DFT results

- cubic WNi4Pd (F-43m): DFT (r2SCAN) unscreened Drude plasma frequency ħω_p 3.27 eV, lowest plasmon energy ħω_pl 9.41 eV, plasmonic quality factor −ε_1/ε_2 at 633 nm 0.01, solar-weighted absorptance of an optically thick sample 33 %, visible light transmittance of a 10 nm film 11 %, average interband contribution to Im(ε) in the 800–2500 nm range 73
- cubic VMnRuAl (F-43m): DFT (r2SCAN) unscreened Drude plasma frequency ħω_p 3.32 eV, lowest plasmon energy ħω_pl 20.14 eV, solar-weighted absorptance of an optically thick sample 43 %, visible light transmittance of a 10 nm film 16 %, average interband contribution to Im(ε) in the 800–2500 nm range 31
- tetragonal Sr2PdH6 (I4/mmm): DFT (r2SCAN) unscreened Drude plasma frequency ħω_p 4.24 eV, minimum principal-axis bare plasma energy ħω_p,min 0.50 eV, lowest plasmon energy ħω_pl 2.75 eV, interband transition threshold 0.41 eV, width of the transparency window above the plasmon 0.75 eV, plasmonic quality factor −ε_1/ε_2 at 633 nm 1.5
- orthorhombic Fe5Co3 (Immm): DFT (r2SCAN) unscreened Drude plasma frequency ħω_p 6.36 eV, minimum principal-axis bare plasma energy ħω_p,min 6.08 eV, lowest plasmon energy ħω_pl 6.92 eV, plasmonic quality factor −ε_1/ε_2 at 633 nm 0.08, solar-weighted absorptance of an optically thick sample 38 %, visible light transmittance of a 10 nm film 25 %